* 4H-SiC, point defect O_i, 4H polytype, charge -2, C3v symmetry, atom: the defect's O, with 4 Si as neighbours: RPBE at r2SCAN's lattice (remark: further local modes may be missing) highest local vibrational mode (LVM) frequency with only this atom allowed to move 651 cm-1